TiPdSi2 [P21/m], (010) surface, 7.0 Å film by PBE+rVV10L => vacuum work function 4.56 eV
Ga2AlIn9Te3Se9 [P31m] by PBE+D3(BJ) => crystallographic density Dx 5.321 g/cm3, mean NN distance 2.652 Å, a-axis lattice constant 6.997 Å, unit-cell parameter c 16.88 Å, average distance between Ga and its 4 nearest neighbours 2.665 Å, average distance between Al and its 4 nearest neighbours 2.649 Å
Pt2S2SeTe [P3m1], P-for-Se substitution (P_Se), on 1 of 4 sublattice sites by PET-OMAD-S (machine-learned potential) (remark: doubtful: it includes the strain energy of another functional's geometry) => ΔE_sub 0.23 eV
CoPt2Ni intermetallic [Pmmm] by PBE => ΔEf -0.10 eV/atom
beta-Y2Si2O7 [C2/m], (110) surface, 10.8 Å film by PBE => surface energy 0.92 J/m2
WMoO6 (tungsten molybdenum oxide) [Pmn2_1], 2D sheet, 2-layer stack by LDA => electron effective mass 0.50 mₑ
TiTaCoAl3 [Amm2], (010) surface, 7.5 Å film by PBEsol => net magnetization 0.00 μB per atom
Hf2ZrS6 (hafnium zirconium sulfide), neutral S vacancy (V_S) (next to 2 Hf and 1 Zr) in a sheet, 27-atom supercell by PBE (remark: doubtful) => net spin magnetisation per cell 0.499 Bohr magnetons, highest spin magnetic moment among all atomic sites 0.043 Bohr magnetons
MgCdZn4O6 (magnesium cadmium zinc oxide) [P3m1] by SevenNet-0 (machine-learned potential) => GH 33.03 GPa, E_VRH 90.63 GPa, C11 173.6 GPa, C12 89.46 GPa, C13 82.09 GPa, C33 209.3 GPa
Pb6S5Se (110) surface [P2/m], thickness t = 11.1 Å by PBEsol => E_vac − E_VBM 4.92 eV
zinc-blende InP [F-43m], neutral P-on-In antisite, 32-atom cell by PBE => average displacement of first-nearest-neighbor atoms away from the defect site -0.116 Å, displacement d_max of the most displaced host atom 0.116 Å
monoclinic CoSb2 (001) surface [P2_1/c], thickness t = 11.5 Å by PBE (remark: doubtful: it includes the strain energy of another functional's geometry) => surface energy 0.81 J/m2
tetradymite (Bi2Te2S), 2D sheet, 2-layer stack by r2SCAN+D3(BJ) => cleavage energy 0.31 J/m2
SnHfGe2 [R3m], As substituting for Ge (next to 3 Hf and 1 Sn), 7.14% As by PBE => a-axis lattice constant 4.345 Å, unit-cell parameter c 21.60 Å, mean dopant–neighbour distance over the 4 closest atoms 2.684 Å, relative change in mean atomic volume -0.250 %
Sb2Te3 [R-3m], 2D sheet, 1 layer thick by LDA => electron effective mass 0.10 mₑ
SnPtSe4 [Imma], Fe substituting for Pt, 1 in 4 by PBE (remark: doubtful) => ΔE_sub 0.94 eV